DFT results

HSE06 hybrid DFT gives oxygen vacancy with incorporated hydrogen near the interface between amorphous Al2O3 and the amorphous InGaZn4O7 beneath it (z = 6.4 Å into amorphous InGaZn4O7, with z = 0 at interface 1) (remark: one site in one model; a lower structure may be missing; the passivant doesn't stay bonded at the defect; includes a wider rearrangement of the stack; not checked against measurements) an E_b (positive if bound) vs. interstitial H 6.9 Å into amorphous InGaZn4O7, E_F at the valence band maximum of amorphous InGaZn4O7 of -0.03 eV and a binding energy versus interstitial H 6.9 Å into amorphous InGaZn4O7, positive if bound, E_F at the center of the a-InGaZn4O7 band gap of -0.03 eV.